Calculated properties

ScInN (space group P4/nmm) by r2SCAN meta-GGA -> crystallographic density D<sub>x</sub> 5.87 g cm⁻³, cohesive energy (E<sub>coh</sub>) 5.17 eV atom⁻¹, density of states at the Fermi energy 0.16 per eV per atom
AsNbO<sub>4</sub> (space group No. 14), spin polarization neglected by r²SCAN+rVV10 -> crystallographic density D<sub>x</sub> 4.57 g cm⁻³, cohesive energy (E<sub>coh</sub>) 5.77 eV atom⁻¹
Hf<sub>2</sub>Mo<sub>2</sub>N (space group No. 129) by r2SCAN meta-GGA -> crystallographic density D<sub>x</sub> 12.37 g cm⁻³, energy relative to competing phases 40 meV per atom, cohesive energy (E<sub>coh</sub>) 6.59 eV atom⁻¹, density of states at the Fermi energy 0.44 per eV per atom
Hf3O4 (space group P21) by r2SCAN meta-GGA -> crystallographic density D<sub>x</sub> 10.99 g cm⁻³, energy relative to competing phases 75 meV per atom, cohesive energy (E<sub>coh</sub>) 7.54 eV atom⁻¹, density of states at the Fermi energy 0.07 per eV per atom
RhSb (space group No. 194), spin polarization neglected by r²SCAN+rVV10 -> crystallographic density D<sub>x</sub> 9.84 g cm⁻³, cohesive energy (E<sub>coh</sub>) 4.83 eV atom⁻¹, density of states at the Fermi energy 0.425 per eV per atom [expt.: RhSb (Pnma): density = 10.27 g/cm³ (X-ray)]
Cu2PtO4 (space group C2/m) by r²SCAN+U -> crystallographic density D<sub>x</sub> 8.12 g cm⁻³, energy relative to competing phases 108 meV per atom
Ag<sub>3</sub>NbNiO<sub>5</sub> (space group No. 2) by r²SCAN+U -> crystallographic density D<sub>x</sub> 6.76 g cm⁻³, energy relative to competing phases 7 meV per atom
Co<sub>3</sub>Si<sub>5</sub> (space group No. 12) by r2SCAN meta-GGA -> crystallographic density D<sub>x</sub> 5.53 g cm⁻³, energy relative to competing phases 16 meV per atom, cohesive energy (E<sub>coh</sub>) 5.09 eV atom⁻¹, density of states at the Fermi energy 0.18 per eV per atom
CaYNiF7 (space group P21) by r²SCAN+U -> crystallographic density D<sub>x</sub> 4.19 g cm⁻³, energy relative to competing phases 43 meV per atom
Ge<sub>2</sub>Sb<sub>4</sub>Se<sub>3</sub> (space group No. 166) by r²SCAN+rVV10 -> crystallographic density D<sub>x</sub> 5.80 g cm⁻³, energy relative to competing phases 52 meV per atom, cohesive energy (E<sub>coh</sub>) 3.16 eV atom⁻¹, density of states at the Fermi energy 0.02 per eV per atom
CrNbO<sub>7</sub>Y (space group No. 2) by r²SCAN+rVV10 -> crystallographic density D<sub>x</sub> 4.34 g cm⁻³, energy relative to competing phases 90 meV per atom, cohesive energy (E<sub>coh</sub>) 6.20 eV atom⁻¹
MnO (space group P4/nmm) by r²SCAN+U+rVV10 -> crystallographic density D<sub>x</sub> 5.00 g cm⁻³ [expt.: MnO (Fm-3m): density = 5.44 g/cm³ (given as specific gravity)]
FO<sub>2</sub>P (space group No. 4) by r²SCAN+rVV10 -> crystallographic density D<sub>x</sub> 2.77 g cm⁻³, energy relative to competing phases 18 meV per atom, cohesive energy (E<sub>coh</sub>) 4.89 eV atom⁻¹
NTa<sub>2</sub>Zn<sub>4</sub> (space group No. 143) by DFT (PBEsol) -> crystallographic density D<sub>x</sub> 11.13 g cm⁻³, density of states at the Fermi energy 0.28 per eV per atom
Ag2MgO2 (space group P41212) by r²SCAN+rVV10 -> crystallographic density D<sub>x</sub> 6.43 g cm⁻³, energy relative to competing phases 57 meV per atom, cohesive energy (E<sub>coh</sub>) 4.02 eV atom⁻¹
AlFN<sub>2</sub>O<sub>6</sub> (space group No. 15) by r²SCAN+rVV10 -> crystallographic density D<sub>x</sub> 2.28 g cm⁻³, energy relative to competing phases 20 meV per atom, cohesive energy (E<sub>coh</sub>) 4.34 eV atom⁻¹